Simulation summary

| crystal | space group | system | theory | average volume per atom [Å³/atom] |
|---|---|---|---|---|
| Ba₂TiSnO₆ | #25 | -1.5% biaxial strain in the (001) plane | DFT (PBE) | 13.7 |
| NaNi5O6 | C2/m | - | PBE+U | 9.6 |
| ordered Mo₀.₂₅W₀.₇₅ | #225 | - | DFT (PBEsol) | 15.6 |
| SnSiO4 | Pmn21 | +1.2% biaxial strain in the (001) plane | PET-MAD-S 1.6 (machine-learned potential) | 10.0 |